Simulation summary

[HSE06+D3] SnSbO2Cl (space group #107): formation energy from the elements = -1.25 eV per atom